Computed values

Calculations on Cd2GeO4 (Fddd) with r²SCAN yield an energy above hull of 7 meV/atom, a cohesive energy of 4.04 eV/atom and a density of 6.46 g/cm³. In the lab, Cd2GeO4 (olivine, Pnma) shows a density of 6.4 g/cm³ (direct density measurement).
Calculations on HfFe4Ir (F-43m) with r²SCAN yield a mean Bader charge (Hf) of 1.67 e, a mean Bader charge (Fe) of -0.09 e and a mean Bader charge (Ir) of -1.31 e.
With r²SCAN, we obtain for Mg3Rh2Zn4 (C2/m) a bulk modulus of 103 GPa.
Calculations on C18H26K2N2O4S4 (P-1) with r²SCAN+rVV10 shifted to the HSE06 gap yield an onset of direct absorption at 1 per μm of 3.88 eV, a calculated onset above band gap of 0.03 eV, an onset of direct absorption at 10 per μm of 4.49 eV, a direct absorption at 589 nm of 0.00 per μm and an efficiency of an ideal solar cell 0.5 μm thick by direct absorption of 0.1 %.
Calculations on La2Pd3AuSi4 (P-4m2) with r²SCAN yield a nearest neighbours (Pd–Si) of 2.46 Å, a nearest neighbours (Au–Si) of 2.55 Å and a nearest neighbours (La–Si) of 3.27 Å.
With r²SCAN, we obtain for RhIr2Sn4 (C2/m) an electrons per atom (filled shells, Sn 5p) of 2.4 and a band centre from the Fermi level (filled shells, Sn 5p) of -3.26 eV.
With HSE, we obtain for NaNiGaF6 (P42nm) a sizes of the largest moments within atomic spheres (Ni) of 1.77 μB.
Calculations on Ba2ScMoO6 (I4/mmm) with HSE yield a calculated band gap of 1.12 eV.